HSEsol run on Ti2AlC MAX phase (P63/mmc, hexagonal), vanadium-on-aluminum substitution, 1 of 8 replaced finished: density of states within about 0.4 eV of the Fermi energy = 0.335 states/eV per atom, spin polarization near EF = 4.41 %, total spin moment per cell = 1.797 μB, maximum spin magnetic moment on a single atom = 2.265 μB
DFT (r2SCAN) run on Hf3Pt2PdZnIn2 (Cm, monoclinic), point defect Zn(Hf)^0 (13-fold site), supercell of 27 atoms (remark: doubtful: a label or description may not fit the structure that was computed) finished: density of states within about 0.4 eV of the Fermi energy = 0.403 states/eV per atom
hybrid DFT (HSE06) run on C38-type MnAlGe, point defect In(Al), 1 of 8 replaced finished: density of states within about 0.4 eV of the Fermi energy = 0.285 states/eV per atom, spin polarization near EF = -12.02 %, total spin moment per cell = 29.83 μB, maximum spin magnetic moment on a single atom = 3.961 μB
SCAN+rVV10 run on Y6AuSe5 (C2/m), P substituting for Se (site 3 of 3), 20% P finished: density of states within about 0.4 eV of the Fermi energy = 0.402 states/eV per atom
DFT (LDA) run on SrMg6Ga2 (P4/mmm) finished: density of states within about 0.4 eV of the Fermi energy = 0.402 states/eV per atom
BEEF-vdW run on CePtIn (P-62m) (remark: doubtful: the average over energy may be far from the value at the Fermi level itself, and can even change the other way) finished: density of states within about 0.4 eV of the Fermi energy = 3.787 states/eV per atom
DFT (PBEsol) run on CaAg6Ga4 (P-6m2, hexagonal), point defect Cd(Ga) (9-fold site), 1 of 12 replaced finished: density of states within about 0.4 eV of the Fermi energy = 0.364 states/eV per atom
DFT (PBEsol) run on HfTa2AlC2 (P63/mmc), N substituting for C, 1 in 16 finished: density of states within about 0.4 eV of the Fermi energy = 0.279 states/eV per atom